First-principles data

## HfZr$_{4}$C$_{5}$(110) (No. 139), 4.7 Å slab
r²SCAN+SOC results
remark: doubtful: it includes the strain energy of another functional's geometry
surface energy γ: 1.79 J/m2

## GaB$_{4}$As$_{5}$(100) (No. 44), 3.5 Å slab
DFT (PBEsol) results
surface energy γ: 0.91 J/m2

## pyrite-type MgTe$_{2}$(110) (No. 205), 12.4 Å slab
WC results
remark: doubtful: it includes the strain energy of another functional's geometry
surface energy γ: 0.51 J/m2

## Sc$_{4}$TiSb$_{5}$(100) (No. 139), 8.1 Å slab
vdW-DF2 results
remark: doubtful: it includes the strain energy of another functional's geometry
surface energy γ: 0.83 J/m2